DFT results

We ran r²SCAN+rVV10 on the reaction Hf(NEtMe)4 → C12H31HfN4* + H* (by C-H scission; Hf(NEtMe)4 = tetrakis(ethylmethylamido)hafnium) at a full inhibitor layer of butanethiol (bound by BuSH → C4H9S* + ½ H2; 6.1 per nm²) on bare Cu(111) (1.48 nm² cell) (remark: not checked against measurements; a surface atom is drawn up, over an unknown barrier; from a constrained structure, not a true saddle) and found that its apparent barrier (transition state vs. separated reactants) is 2.87 eV, its transition-state energy relative to the adsorbed state is 3.45 eV and its shift of the transition-state energy by the inhibitor, inhibited less uninhibited surface, each at its best site is 4.20 eV.

We ran rev-vdW-DF2 on solid Al2(OSiMe3)2H4 (molecular solid, C2/c, 2 f.u. per primitive cell) and found that its density is 1.113 g cm⁻³ and its unique-axis cell parameter is 7.618 Å.

We ran RPBE ΔSCF on r²SCAN+rVV10 geometries on an In atom (in C2H6In; bonded to 2 C, and to 3 Ir of the surface) of the adsorbed product of the step InMe3 → InMe2* + Me* on bare Ir(111) (coverage 0.98 per nm²) (remark: not checked against measurements; the product may have lower forms) and found that its core-level In 3d5/2 binding-energy shift (relative to In bonded to 3 C in gaseous InMe3, after adding the adsorbate-free surface's work function) is -1.60 eV.

When isobutane adsorbed on α-cristobalite SiO2(101) with 4.9 single silanols per nm² (coverage 0.61 per nm², intact) is calculated with rev-vdW-DF2//r²SCAN+rVV10 (remark: the same calculation in r2SCAN+rVV10 missed its lab check), the electronic adsorption energy ΔE_ads, exothermic negative is -0.32 eV.

When the reaction ScH2(NH2)(g) + e⁻ → ScH2⁺(g) + NH2⁻(g) + e⁻ is calculated with r²SCAN-D4//ωB97X-D3(BJ) (remark: not checked against measurements; a ground state's spin is unsure), the thermodynamic threshold (T = 0 K) is 10.44 eV.

We ran r²SCAN on wurtzite AlN co-doped with Zn (4.17% of cation sites) and Si (4.17% of cation sites) (σ = 0, single SQS configuration, Al44Zn2Si2N48) and found that its static relative permittivity ε_r normal to c at constant strain is 7.93 and its ε_zz (static, z ∥ c) at constant strain is 9.31.

When the reaction C5H13O2Si* → C3H7* + C2H6O2Si* at a full inhibitor layer of trimethoxy(propyl)silane (bound by Si(nPr)(OMe)3 → SiC5H13O2* + CH2O* + ½ H2; 2.0 per nm²) on pristine Mo(110) (1.54 nm² periodic slab model) is calculated with r²SCAN+rVV10, the d_TS(Si–C) of the bond cleaved in the reaction is 2.31 Å, the lower limit of the transition-state imaginary frequency is 261 cm⁻¹ and the ΔZPE‡ is -0.07 eV.

We ran scalar-relativistic r²SCAN on an isolated pair of neutral Kr and Sb atoms (lowest electronic state found, relative to the separate atoms) (remark: not checked against measurements) and found that its interaction potential at an internuclear distance of 2.2 Å is 3.527 eV, its interaction potential at an internuclear distance of 2.4 Å is 2.251 eV, its interaction potential at an internuclear distance of 2.6 Å is 1.556 eV, its interaction potential at an internuclear distance of 2.8 Å is 0.872 eV, its interaction potential at an internuclear distance of 3 Å is 0.479 eV and its interaction potential at an internuclear distance of 3.25 Å is 0.217 eV.

When SiN* dissociation to N* and Si* on the Al-terminated Al3Ta(110) surface is calculated with harmonic transition-state theory on rev-vdW-DF2 (remark: this method missed its lab check on barriers), the log10 of the forward rate constant in s⁻¹ at 200 °C is 3.7, the log10 of the forward rate constant in s⁻¹ at 300 °C is 5.3 and the log10 of the forward rate constant in s⁻¹ at 400 °C is 6.4.

When methoxo(methyl)bis(methylcyclopentadienyl)hafnium adsorbed on a full inhibitor layer of trimethoxy(propyl)silane (bound by Si(nPr)(OMe)3 + H* → SiC5H13O2* + CH4O; 2.5 per nm²) on amorphous HfO2 surface bearing 6.7 OH groups per nm² (1.19 nm² periodic slab model) is calculated with transition-state theory on optB88-vdW//r²SCAN+rVV10 (remark: not checked against measurements; one patch of a glass that a learned potential made; with estimated vibrations), the activation energy for molecular desorption from the Arrhenius equation at 250 °C is 0.98 eV, the log10 of the molecular desorption rate constant in s⁻¹ at 150 °C is 7.0, the log10 of the molecular desorption rate constant in s⁻¹ at 250 °C is 9.3 and the log10 of the molecular desorption rate constant in s⁻¹ at 350 °C is 10.8.

When the fluorine-hydrogen pair (F_O–H_i) in sinoite (disilicon dinitride oxide) (charge -1, spin 1/2, about Cs symmetry, nucleus: O with 2 Si at 1.62 Å, 3.32 Å from the atom with the most spin) is calculated with HSE06 (remark: this charge is never the stable one), the ¹⁷O isotropic hyperfine coupling constant is -5.77 MHz, the ¹⁷O dipolar hyperfine coupling T (A∥ = a_iso + 2T) is -1.87 MHz, the e²qQ/h for ¹⁷O is -5.24 MHz, the EFG asymmetry (V_xx − V_yy)/V_zz is 0.10, the atomic spin population (Voronoi partitioning) is 0.027 electrons and the s-projected spin magnetization within the atom's PAW sphere is 0.001 electrons.

When a beryllium-on-silicon substitution (BeSi) in 4H-silicon carbide (4H structure, h site of the Si sublattice, defect charge -2, 1 × 10^20 defects per cm³, scattering by free carriers omitted) is calculated with r²SCAN + T-matrix and Boltzmann transport (remark: this method missed its lab check on dopants that give free carriers; the defect's scattering is probably a little low; the change in the bonds probably reaches beyond the atoms calculated), the κ_L (⊥ c, 300 K) is 359 W/m·K and the κ_L ∥ c at 300 K is 300 W/m·K.

We ran LAK + Boltzmann transport with a constant mean free path on InTaSe2 [P-6m2] (DFT-r2SCAN optimised crystal structure) (remark: the same calculation in r2SCAN missed its lab check; the lattice has imaginary phonons at 295 K in one or more functionals) and found that its Hall carrier density at 295 K from the absolute value of the average Hall coefficient is 1.16 ×10²² cm⁻³ and its Hall mobility μ_H at 295 K per nanometer of mean free path is 2.45 cm2/V·s.

When gaseous AlCl2 (name: aluminium dichloride) is calculated with binary-encounter-Bethe (BEB) theory on Hartree-Fock orbitals with an ωB97M-V threshold (remark: not checked against measurements), the total electron ionization (EI) cross-section maximum is 9.18 Å² and the energy of the electron-impact ionisation cross-section maximum is 64 eV.

When a Zn atom (bonded to 4 O; 2.40 Å from the defect) at an O vacancy (charge 0; the missing O was bonded to 1 In and 3 Zn; nearest metals In at 1.5 Å, Zn at 1.7 Å, Zn at 2.4 Å, Zn at 2.4 Å and In at 3.4 Å) in amorphous oxide of In and Zn in the atomic ratio 1:1 is calculated with LAK on r²SCAN geometries (remark: such values missed their lab check; a learned potential made the glass), the ⁶⁷Zn NQCC (C_Q) is -16.0 MHz.

When the asymmetric 40.5° grain boundary (5 -14 3)/(-5 -13 6) (Σ23) in bcc Ta is calculated with PBEsol + SOC + Landauer transport (remark: the same calculation in r2SCAN missed its lab check), the resistance-area product is 0.822 fΩ m², the mean electron reflection probability for incidence from the (5 -14 3) grain is 59.6 %, the mean electron reflection probability for incidence from the (-5 -13 6) grain is 59.2 % and the Landauer conductance per unit area is 0.7219 ×10¹⁵ S/m².

When a single Co atom adsorbed on the Ru(0001) surface at a biaxial tensile strain of 3% is calculated with r²SCAN+rVV10 (remark: not checked against measurements; the program warned about an electronic state), the ΔE_hop, easy direction is 0.258 eV.

We ran r²SCAN+rVV10 on a shorted capacitor of polar (Pca21) Hf0.5Zr0.5O2 (001) between W(110) electrodes (8 cation planes thick, ordered alloy, bcc W strained to fit the film, abrupt single-domain model, polarization counted from cubic fluorite, with La in place of all the outermost cations and 1/2 O removed for each outermost cation at its top interface) (remark: not checked against measurements) and found that its polarisation-induced change in mean electron barrier Δφ_n (both interfaces, up state minus down state) is -0.59 eV, its energy difference between polarization states (up minus down) is -0.29 J/m2 and its first-order estimate of the voltage applied to the top electrode for equal stability of both polarities is 0.27 V.

When a Si dangling bond (backed by three C) near the interface of Al2O3 on 4H-SiC(0001) (0.9 Å into the 4H-SiC from interface 1, the Si face, (0001), of 4H-SiC against Al2O3, total charge 0, reaction: Si• + H2 → Si-H + H) is calculated with RPBE (remark: one path at one site in one model; the end was held apart, and is no minimum; a doubtful saddle; no saddle lies above both ends; the H2 is bound to the site; the same calculation in HSE06 missed its lab check), the reverse reaction barrier is 0.00 eV.

We ran rev-vdW-DF2 on the band of the Al-O stretch of OH bonded to two Al (mixed with the bend of OH bonded to two Al; motion of the slab's own bonds; 5 modes per cell) at the reacting site before the step O-H* + O-HfCl3* → (O)2HfCl2* + HCl (earlier: HfCl4 binds at O-H and loses Cl as HCl) on hydroxylated (0001) surface of α-Al2O3 at a bridging OH coverage of 15.3 nm⁻² (slab model with a cell area of 1.4 nm²) and found that its average length of the bonds undergoing the stretching vibration is 1.815 Å.

We ran r²SCAN-D4//ωB97X-D3(BJ) on gaseous Te(iPr)F (name: fluoro(isopropyl)tellurium) (remark: not checked against measurements) and found that its first vertical ionization energy is 8.11 eV, its adiabatic ionisation potential (AIP) is 8.05 eV, its EA (vertical) is 0.35 eV, its adiabatic electron affinity is 1.12 eV and its anion vertical electron detachment energy (VEDE) is 1.94 eV.

We ran r²SCAN+rVV10 on wurtzite AlN co-doped with Ca (16.7% of cation sites) and Ti (16.7% of cation sites) (film orientation (0001), 0% biaxial strain, Al32Ca8Ti8N48 simulation cell, one quasi-random structure) and found that its volume per cation is 23.31 Å³, its ratio of the c to the a lattice parameter is 1.569, its average internal structural parameter u is 0.3878 and its in-plane film stress, averaged over the two in-plane directions (tensile > 0) is 0.0 GPa.

We ran ωB97M-V//ωB97X-D3(BJ) on loss of neutral SiH3 from Mo(SiH3)F5⁻ to form MoF5⁻ in the gas phase (remark: not checked against measurements) and found that its reaction energy for dissociation at 0 K is 1.27 eV.

We ran PBE0-D3(BJ)//ωB97X-D3(BJ) on the gas-phase dissociative ionization e⁻ + SiH3(OiPr) → SiH2(OiPr) + H⁺ + 2 e⁻ (remark: not checked against measurements) and found that its thermodynamic threshold (T = 0 K) is 17.33 eV.